First-principles data

formula  symmetry  system  functional  remark  result
W<sub>3</sub>CrB<sub>4</sub>  No. 1  -  rev-vdW-DF2  -  density of states within about 0.4 eV of the Fermi energy 0.478 states/eV per atom
Y<sub>4</sub>Rh<sub>3</sub>Au  No. 123  neutral Rh vacancy defect (site 1 of 2), 32-atom cell  r²SCAN  -  average nearest-neighbor outward relaxation at the defect site 0.012 angstrom; largest atomic shift in the host crystal 0.032 angstrom
BaSrZnP₂(0 1 0)  Cmc2₁, orthorhombic  d_slab = 8.3 Å  HSE06  -  calculated electronic band gap 1.23 eV
RbSc<sub>5</sub>Te<sub>8</sub>  No. 12  neutral Te vacancy defect (site 1 of 4), 28-atom cell  SCAN  doubtful: the moment doesn't fit the electron count, so bands are partly filled on this k-mesh  total magnetization of the cell 1.314 Bohr magnetons; highest spin moment of any atom 0.199 Bohr magnetons
TlInF<sub>3</sub>  No. 12  (110) face, 8.4 Å film  PBEsol  -  calculated electronic band gap 2.66 eV
24R-SiC  R3m  Cd substituting for Si (site 1 of 8), 12.5% Cd  HSE06  -  calculated energy gap between occupied and unoccupied states 0.000 eV
Hf<sub>4</sub>BC<sub>3</sub>  No. 221  -  r²SCAN  -  density of states within about 0.4 eV of the Fermi energy 0.247 states/eV per atom
La<sub>5</sub>Cu<sub>4</sub>Zn  No. 123  (110) face, 7.6 Å film  HSE06  doubtful: it includes the strain energy of another functional's geometry  γ<sub>surf</sub> 0.83 J/m2